Calculated properties

SrAu3 in R-3m, rhombohedral | DFT (PBEsol) | DOS within ~0.2 eV of E_F: 0.338 states/eV per atom | average electron speed at the Fermi level: 8.099 10⁵ m/s
(100)-oriented ScNiSn surface in Pnma, orthorhombic, 6.6-Å-thick slab | r2SCAN meta-GGA | DOS within ~0.2 eV of E_F: 0.548 states/eV per atom
BaPdCuSb2 in P4/nmm, tetragonal | DFT-LDA (remark: doubtful) | DOS within ~0.2 eV of E_F: 0.363 states/eV per atom
(110)-oriented V8Au surface in I4/mmm, tetragonal, 12.5-Å-thick slab | vdW-DF3-opt1 | DOS within ~0.2 eV of E_F: 1.399 states/eV per atom
BaGa5 in P6/mmm, hexagonal | BEEF-vdW | DOS within ~0.2 eV of E_F: 0.494 states/eV per atom
(10-11)-oriented Cr2Rh2C surface in R-3m, rhombohedral, 7.0-Å-thick slab | r2SCAN meta-GGA (remark: doubtful) | DOS within ~0.2 eV of E_F: 0.819 states/eV per atom | spin polarisation in the vicinity of the Fermi level: -3.91 % | largest local spin magnetic moment μ_spin: 2.311 μ_B
(010)-oriented HfNb3C2N2 surface in Cm, monoclinic, 4.6-Å-thick slab | HSE06 hybrid DFT | DOS within ~0.2 eV of E_F: 0.501 states/eV per atom
V5Si in Cmmm | DFT (PBEsol) | DOS within ~0.2 eV of E_F: 0.957 states/eV per atom
HfZrN2 in P-6m2, (11-20) surface, 7.9 Å film | optB88-vdW | DOS within ~0.2 eV of E_F: 0.493 states/eV per atom
(010)-oriented Mn5Ga6 surface in Immm, orthorhombic, 9.2-Å-thick slab | r2SCAN+rVV10 | DOS within ~0.2 eV of E_F: 0.520 states/eV per atom | spin polarisation in the vicinity of the Fermi level: -40.80 % | largest local spin magnetic moment μ_spin: 4.155 μ_B
MnFeCoNi in I-4m2, (100) surface, 6.9 Å film | HSEsol | DOS within ~0.2 eV of E_F: 0.269 states/eV per atom | spin polarisation in the vicinity of the Fermi level: -23.78 % | largest local spin magnetic moment μ_spin: 4.137 μ_B
(11-20)-oriented Hf2InN surface in R3m, rhombohedral, 8.0-Å-thick slab | HSE06 hybrid DFT | DOS within ~0.2 eV of E_F: 0.490 states/eV per atom
(110)-oriented Y3Zn2Ga surface in P4/mmm, tetragonal, 5.0-Å-thick slab | DFT (PBEsol) | DOS within ~0.2 eV of E_F: 1.402 states/eV per atom
(10-10)-oriented ScAl2 surface in P6_3/mmc, hexagonal, 9.2-Å-thick slab | HSE06 hybrid DFT | DOS within ~0.2 eV of E_F: 0.559 states/eV per atom
(001)-oriented FeCu8 surface in I4/mmm, tetragonal, 7.1-Å-thick slab | HSE06 hybrid DFT (remark: not the ground state) | DOS within ~0.2 eV of E_F: 0.325 states/eV per atom | spin polarisation in the vicinity of the Fermi level: -18.99 % | largest local spin magnetic moment μ_spin: 3.567 μ_B
Mg2TaPt3 in P4/mmm | OFR2 | DOS within ~0.2 eV of E_F: 0.421 states/eV per atom
Rh3In4 in R-3m, rhombohedral | DFT (PBEsol) | DOS within ~0.2 eV of E_F: 0.499 states/eV per atom | Voigt–Reuss–Hill shear modulus: 54.57 GPa | isotropic Young's modulus in the Voigt–Reuss–Hill (VRH) scheme: 145.0 GPa | stiffness matrix element C11: 225.2 GPa | stiffness matrix element C12: 111.8 GPa | stiffness matrix element C13: 93.49 GPa
(001)-oriented Ag4Zn2Ga5 surface in C2/m, monoclinic, 18.9-Å-thick slab | r2SCAN+SOC | DOS within ~0.2 eV of E_F: 0.324 states/eV per atom
(110)-oriented Heusler MnPd2In surface, 6.7-Å-thick slab | HSE06 hybrid DFT | DOS within ~0.2 eV of E_F: 0.407 states/eV per atom | largest local spin magnetic moment μ_spin: 4.621 μ_B
FeCu2Al4 in R-3m, (0001) surface, 19.7 Å film | MS-B86bl | DOS within ~0.2 eV of E_F: 0.327 states/eV per atom | spin polarisation in the vicinity of the Fermi level: 37.57 % | largest local spin magnetic moment μ_spin: 1.137 μ_B
VNi2Ge, (010) slab, with a thickness of about 8 Å, orientation given in the ordered crystal's own axes | rev-vdW-DF2 | DOS within ~0.2 eV of E_F: 0.799 states/eV per atom
Zr4PtCu in P4/mmm | MS-B86bl | DOS within ~0.2 eV of E_F: 0.632 states/eV per atom
MnFeGe in Pmmn | DFT-LDA | DOS within ~0.2 eV of E_F: 0.691 states/eV per atom | spin polarisation in the vicinity of the Fermi level: -39.64 % | largest local spin magnetic moment μ_spin: 2.710 μ_B
Au7Cu2 in P-62m, (10-10) surface, 13.3 Å film | r2SCAN+D3(BJ) | DOS within ~0.2 eV of E_F: 0.258 states/eV per atom
(100)-oriented Mn2FeCo surface in I4/mmm, tetragonal, 3.4-Å-thick slab | DFT (PBEsol) (remark: doubtful) | DOS within ~0.2 eV of E_F: 1.336 states/eV per atom | spin polarisation in the vicinity of the Fermi level: -24.92 % | largest local spin magnetic moment μ_spin: 3.423 μ_B
(100)-oriented La2Pd2Ge surface in P4/mbm, tetragonal, 11.3-Å-thick slab | HSE06 hybrid DFT (remark: doubtful) | DOS within ~0.2 eV of E_F: 0.401 states/eV per atom
YbTl3, (111) slab, thickness ≈ 8 Å | MVS (remark: doubtful) | DOS within ~0.2 eV of E_F: 0.582 states/eV per atom
(11-20)-oriented Mg6Ir2Ag surface in P-3m1, trigonal, 6.8-Å-thick slab | DFT-LDA | DOS within ~0.2 eV of E_F: 0.459 states/eV per atom
(100)-oriented Ti2NbCN2 surface in I4mm, tetragonal, 9.1-Å-thick slab | BLYP | DOS within ~0.2 eV of E_F: 0.436 states/eV per atom
(010)-oriented MgNi2As surface in Cmcm, orthorhombic, 9.6-Å-thick slab | mTASK | DOS within ~0.2 eV of E_F: 0.312 states/eV per atom
Cu8As in I4/mmm, tetragonal | DFT-LDA | DOS within ~0.2 eV of E_F: 0.312 states/eV per atom
NbW in P4/nmm, (001) surface, 19.4 Å film | DFT-LDA | DOS within ~0.2 eV of E_F: 0.998 states/eV per atom